clean (111) surface of iridium, surface Ir atom (bonded to 9 Ir, and to Br of the adsorbate; level with the adsorbate-free surface's top heavy atom; one of 6 alike) beside reacted Br2 (split into 2 × Br (on Ir)), adsorbed at a surface density of 0.98 × 10¹⁴ per cm² | PBEsol ΔSCF on r2SCAN+rVV10 geometries (remark: other products may be lower) | core-level Ir 4f7/2 binding energy (from the Fermi level, calibrated to one measured line) 60.47 eV | core-level Ir 4f7/2 binding-energy shift (relative to the substrate's own line) -0.34 eV